DFT results

## Hf2PdSb3 (space group P-4m2)
DFT (r2SCAN) results
interband part of Im ε(ω) at a photon energy of 0.5 eV: 32
interband part of Im ε(ω) at a photon energy of 0.75 eV: 34
interband part of Im ε(ω) at a photon energy of 1 eV: 30
interband part of Im ε(ω) at a photon energy of 1.25 eV: 20
interband part of Im ε(ω) at a photon energy of 1.5 eV: 19
interband part of Im ε(ω) at a photon energy of 2 eV: 17

## TiW3Fe8 (space group P3m1, #156)
DFT (r2SCAN) results
remark: metallic, and in good metals electrons carry most of the heat
Pugh's ductility index (B/G): 1.87
longitudinal sound velocity v_L: 5.53 km/s
v_t: 3.09 km/s
Debye sound velocity v_D: 3.44 km/s
T_Debye: 436 K
minimum lattice thermal conductivity: 1.2 W m⁻¹ K⁻¹

## Zn3Mn2Si4O14 (space group C2/c)
r²SCAN+U results
2p-projected electron count per O site in the occupied bands: 5.2
occupied O 2p band center relative to the valence band maximum: -3.74 eV

## Ra2ZnSb2 (space group Ibam)
r²SCAN+rVV10 results
3d-projected electron count per Zn site in the occupied bands: 10
occupied Zn 3d band center relative to the valence band maximum: -7.12 eV
5s-projected electron count per Sb site in the occupied bands: 1.8
occupied Sb 5s band center relative to the valence band maximum: -8.44 eV
5p-projected electron count per Sb site in the occupied bands: 4.8
occupied Sb 5p band center relative to the valence band maximum: -1.49 eV

## Np2ClF6 (space group Immm)
DFT (r2SCAN) results
heat of formation: -3.82 eV per atom

## YNb2N4 (space group Cmcm, #63)
DFT (r2SCAN) results
bare intraband plasma frequency ħω_p: 2.65 eV
minimum principal-axis bare plasma energy ħω_p,min: 1.33 eV
energy of the lowest-lying plasmon: 14.29 eV
solar absorptance α_s (opaque): 63 %
daylight transmission at 10 nm thickness: 44 %
hyperbolic window width: 0.55 eV

## Sr2MgGa3Sn4 (space group P-4m2, #115)
DFT (r2SCAN) results
remark: metallic, and in good metals electrons carry most of the heat
Pugh's ductility index (B/G): 3.71
longitudinal sound velocity v_L: 3.38 km/s
v_t: 1.51 km/s
Debye sound velocity v_D: 1.70 km/s
T_Debye: 169 K
minimum lattice thermal conductivity: 0.40 W m⁻¹ K⁻¹

## L12 Ni3Ge
DFT (r2SCAN) results
average Bader volume of Ni: 10.6 Å³
average Bader volume of Ge: 12.3 Å³

## Pd2CuGa (space group I4/mmm)
DFT (r2SCAN) results
shear modulus G: 59.6 GPa
E-modulus: 160 GPa
Poisson's ratio: 0.35
crystallographic density D_x: 10.5 g/cm3
inverse volume compressibility: 175 GPa
universal anisotropy factor A_U: 1.0

## AgHfGe2O7 (space group C2, #5)
DFT (r2SCAN) results
largest sphere-integrated spin magnetic moment: 0.47 μ_B

## Cs2LiInBi2 (space group Ibam, #72)
r²SCAN+rVV10 results
elastic constant C11: 37.5 GPa
elastic constant C12: 11.7 GPa
elastic constant C13: 1.7 GPa
elastic constant C22: 27.5 GPa
elastic constant C23: 11.0 GPa
elastic constant C33: 39.9 GPa

## Y6Rh2Sn (space group Immm, #71), 119Sn Mössbauer spectrum
DFT (r2SCAN) results
site-averaged isomer shift δ_IS (CaSnO3 or SnO2 reference): 1.77 mm/s

## La3PdGa10 (space group Pmmm, #47)
DFT (r2SCAN) results
plasma frequency ω_p: 3.28 eV
square root of the mean-square Fermi velocity: 5.25 ×10⁵ m/s
resistivity–mean free path product (ρλ): 25.4 ×10⁻¹⁶ Ω m²
smallest principal plasma frequency: 1.96 eV
largest principal value of ω_p: 3.81 eV
resistivity–mean free path product along the best axis: 18.4 ×10⁻¹⁶ Ω m²

## Cr3GaC (space group Cmcm)
DFT (r2SCAN) results
Fermi-level DOS projected onto Cr 3d orbitals (per eV per Cr atom): 0.76
Fermi-level DOS projected onto Ga 4s orbitals (per eV per Ga atom): 0.028
Fermi-level DOS projected onto Ga 4p orbitals (per eV per Ga atom): 0.29
Fermi-level DOS projected onto C 2p orbitals (per eV per C atom): 0.13

## Pd5In2Sn (space group I4/mmm, #139)
DFT (r2SCAN) results
interband part of Im ε(ω) at a photon energy of 0.5 eV: 75
interband part of Im ε(ω) at a photon energy of 0.75 eV: 32
interband part of Im ε(ω) at a photon energy of 1 eV: 15
interband part of Im ε(ω) at a photon energy of 1.25 eV: 10
interband part of Im ε(ω) at a photon energy of 1.5 eV: 8.7
interband part of Im ε(ω) at a photon energy of 2 eV: 7.7

## Ba2Eu3Cu2Mn2O12 (space group I4/mmm, #139)
r²SCAN+U results
d ln M/d ln V: 0.08
inverse volume compressibility: 133 GPa

## MgPt3Ga3 (space group R-3)
DFT (r2SCAN) results
CIELAB lightness L*: 80
CIELAB a*: 0.00
b* (CIELAB color): 1
C*_ab: 1

## Ag2HgGeTe2S2 (space group C2, #5)
r²SCAN+rVV10 results
4d-projected electron count per Ag site in the occupied bands: 9.8
occupied Ag 4d band center relative to the valence band maximum: -3.69 eV
5d-projected electron count per Hg site in the occupied bands: 10
occupied Hg 5d band center relative to the valence band maximum: -6.98 eV
4s-projected electron count per Ge site in the occupied bands: 1.3
occupied Ge 4s band center relative to the valence band maximum: -10.02 eV

## Ni15Ti4O24 (space group P-3m1, #164)
r²SCAN+U results
average volume per atom: 10.1 A^3/atom

## CoPd2Te4 (space group C2/m, #12)
DFT (r2SCAN) results
average Bader volume of Co: 12.3 Å³
average Bader volume of Pd: 18.2 Å³
average Bader volume of Te: 27.1 Å³

## Ag3SbS4 (space group Pmn21)
DFT (r2SCAN) results
CBM effective mass: 0.15 m₀

## Ag2AuSbS4 (space group Pmn21, #31)
DFT (r2SCAN) results
m_e*[100]: 0.17 m₀
conduction-band effective mass along b: 0.45 m₀
conduction-band effective mass along c: 0.70 m₀

## Ca3Mg3In8 (space group Immm)
DFT (r2SCAN) results
5s-projected electron count per In site in the occupied bands: 1.3
centre of gravity of the occupied In 5s states with respect to the Fermi energy: -5.83 eV
5p-projected electron count per In site in the occupied bands: 2.6
centre of gravity of the occupied In 5p states with respect to the Fermi energy: -2.76 eV

## SrTeS2 (space group C2/c, #15)
r²SCAN+rVV10 results
calculated E_g: 0.89 eV